At the BEEF-vdW level, a neutral Nb vacancy (VNb) (5-fold site) in Hf2Nb2CN2 [Imm2] (35-atom cell) shows an electronic density of states near the Fermi level (within about 0.4 eV) of 0.473 states/eV per atom. According to PBEsol, CdIn4P4Se(11-20) [R3m] (4.2 Å film) has a surface energy per unit area of 0.50 J/m^2. At the HSE06 level, the (101) surface of La2Ta2O5Se2 [I4/mmm] (8.0 Å film) shows a computed energy band gap of 0.55 eV. According to r2SCAN+D3(BJ)-ATM, Zr2TiCu(110) [P4/mmm] (10.8 Å film) (remark: doubtful) has an electronic density of states near the Fermi level (within about 0.2 eV) of 1.205 states/eV per atom. According to LDA, Pb substituting for Ag (next to 5 Ag and 7 Al) in Ag4Al5 [C2/m] (1 in 12) (remark: doubtful: it includes the strain energy of another functional's geometry) has an energy of substitution of 1.23 eV. According to LDA, an Al-on-Sn substitution (AlSn) (site 2 of 4) in a sheet of HfSn4SSe9 (12.5% Al) (remark: doubtful) has a work function Φ of 6.22 eV. At the r2SCAN+D4 level, a sheet of GaTeSiAs [P3m1] (1 layer) (remark: doubtful) shows an electron affinity (EA) of 4.09 eV. At the r2SCAN level, HfTiNiSi2(100) [I-4m2] (3.8 Å film) shows an ionisation energy of 3.41 eV. According to HSE06, Li2PbGeCl6 [R3] has a heat of formation of -1.36 eV atom⁻¹. According to HSE06, In5As2Sb3(11-20) [R-3m] (8.2 Å film) (remark: doubtful: it includes the strain energy of another functional's geometry) has a surface energy per unit area of 0.33 J/m^2. At the r2SCAN level, SbAsN2O2 [P1] shows a CBM effective mass of 0.49 m_0. According to HSE06, Mg2GeO4 (magnesium orthogermanate) [Imma] has a computed largest Eg near the Fermi energy of 4.979 eV and a computed occupied-unoccupied gap of 4.979 eV. As measured, Mg2GeO4 (spinel, Fd-3m) has an optical gap of 5.1 eV (film, spectroscopic ellipsometry).